First-principles data

We ran r2SCAN+rVV10 on a Re monomer on Rh(100) (remark: this method missed its lab check on barriers; the adatom is metastable, as it's lower once it enters or rearranges the surface; the program warned about an electronic state) and found that its minimum activation energy for surface diffusion by hopping is 1.618 eV and its exchange diffusion barrier with a surface atom is 0.624 eV.